The (010) surface plane of Mn$_6$Co$_5$Ga (No. 65) (6.0 Å thick film) was studied in HSE06 (remark: doubtful), where its spin polarisation near the Fermi level equals 13.00 %.
The (110) surface of CoNi3Cu2 (P4mm) (3.5 Å film) was studied in r²SCAN (remark: doubtful), where its spin polarisation near the Fermi level equals -54.63 %.
Silver at the palladium position in half-Heusler DyPdBi (site fraction 1/8) was studied in PBEsol, where its spin polarisation near the Fermi level equals -90.56 %.
Within PBEsol, the (11$\bar{2}$0) surface plane of UCu$_2$P$_2$ (No. 164) (7.7 Å thick film) is found to have a spin polarisation near the Fermi level of 98.54 %.
The (110) surface plane of Sc$_5$CoAg$_4$ (No. 123) (6.9 Å thick film) was studied in HSE06 (remark: doubtful), where its spin polarisation near the Fermi level equals 12.29 %.
Within r²SCAN, In substituting for Co in Co2FeAl (Fm-3m) (1 in 16) is found to have a spin polarisation near the Fermi level of 11.87 %, a net spin moment of the cell of 41.2 μB and a largest spin moment on one atom of 2.955 μB.
The (100) surface plane of VPd$_5$ (No. 65) (5.8 Å thick film) was studied in PBEsol (remark: doubtful), where its spin polarisation near the Fermi level equals 48.14 %.
Within r²SCAN, a neutral oxygen vacancy defect in fluorite PuO$_2$ (24-site supercell) (remark: doubtful) is found to have a spin polarisation near the Fermi level of 99.99 %.
Within HSE06, the (110) surface of Fe6PtPdNi2 (P4mm) (5.6 Å film) (remark: doubtful) is found to have a spin polarisation near the Fermi level of -32.05 %.
The (11$\bar{2}$0) surface plane of EuPdP (No. 194) (6.2 Å thick film) was studied in r²SCAN, where its spin polarisation near the Fermi level equals 53.78 % and its largest spin moment on one atom equals 6.790 μB.
Within r²SCAN, FeRu$_3$Ga$_4$ (No. 123) (remark: doubtful) is found to have a spin polarisation near the Fermi level of -21.34 %.
Within MS-PBEl, a neutral V-on-Ag antisite (site 1 of 2) in VPd12Ag3 (P4/mmm) (32-atom cell) is found to have a spin polarisation near the Fermi level of 13.04 % and a largest spin moment on one atom of 1.704 μB.
Within r2SCAN+rVV10, Ge$_2$MnSe$_4$ (No. 166) (remark: doubtful: two programs disagree under rVV10) is found to have a spin polarisation near the Fermi level of 42.44 %.
TaRu$_2$Fe (No. 225) was studied in PBEsol, where its spin polarisation near the Fermi level equals -21.91 % and its largest spin moment on one atom equals 3.200 μB.
A neutral Y vacancy in BaYCo4P4 (P4/mmm) (40-atom cell) was studied in HSE06, where its spin polarisation near the Fermi level equals 5.38 %, its net spin moment of the cell equals 11.5 μB and its largest spin moment on one atom equals 0.999 μB.
Within r2SCAN+rVV10, a neutral vanadium vacancy defect (4-fold site) in V$_3$Mn$_2$Al$_2$ (No. 166) (28-site supercell) (remark: doubtful: the cells may be in different spin or electronic states, so their differences needn't come from the stated change) is found to have a spin polarisation near the Fermi level of -1.64 % and a net spin moment of the cell of 10.76 μB.